Simulation summary

Within DFT (r2SCAN), an Al_Ni× center (next to 3 Al and 9 Ni) in trigonal nickel monoaluminide (NiAl) [P-3m1] (54 atoms/cell) (remark: doubtful) is found to have a total magnetization of the cell of 9.738 μ_B. monoclinic SnPbRb2GeSe4 [Cm] was studied in DFT (r2SCAN), where its cell volume per atom equals 31 Å³ per atom. rhombohedral PdCo5Fe [R3m] was studied in MACE-MPA-0 (machine-learned potential), where its Hill-averaged shear modulus GH equals 74.23 GPa, its Young's modulus (Voigt–Reuss–Hill average) equals 195.0 GPa, its elastic tensor component C11 equals 308.4 GPa, its elastic tensor component C12 equals 125.3 GPa, its elastic tensor component C13 equals 95.77 GPa and its elastic tensor component C33 equals 318.3 GPa. A Zn_i× center in monoclinic Zn4HgSTe4 [Cm] (pure-element reservoirs, 30-atom supercell) was studied in DFT (r2SCAN), where its defect formation enthalpy ΔHf equals 1.5 eV. Within DFT (r2SCAN), tetragonal ordered Sr0.25Ca0.75Pd [P4/mmm] is found to have a cell volume per atom of 23 Å³ per atom. Within PET-OMat-S (machine-learned potential), the (11-20) surface of Cd4SnS3Te2 [R3m] (4.1 Å film) (remark: doubtful: the cells may differ in a second way, such as a distortion that only some of them made, so their differences needn't come from the stated change) is found to have a surface energy of 0.0 J m-2. W substituting for Sn in Sn2TiO4 [P42/mbc] (1 in 8) was studied in DFT (PBEsol), where its cell parameter along the c axis equals 5.972 Å, its doped-site bond distance d_avg, averaged over the 3 nearest neighbours equals 1.836 Å and its change in average atomic volume equals -2.638 %. A Cl_Se center (site 7 of 7) in trigonal Zr4HfSe7Te3 [P3m1] (1 out of 21) was studied in rVV10, where its DOS within ~0.4 eV of EF equals 0.329 states/eV per atom.